{"formula": "tetragonal Sc2RhZn (1 1 0) surface", "sg": "P4/mmm", "case": "4.6 Å film", "xc": "DFT (PBEsol)", "density of states within about 0.2 eV of the Fermi energy [states/eV per atom]": 0.808}
{"formula": "Ta2NbMo3", "sg": "P4/mmm", "case": "(110) surface, 6.8 Å film", "xc": "DFT (PBEsol)", "remark": "doubtful", "density of states within about 0.2 eV of the Fermi energy [states/eV per atom]": 1.094}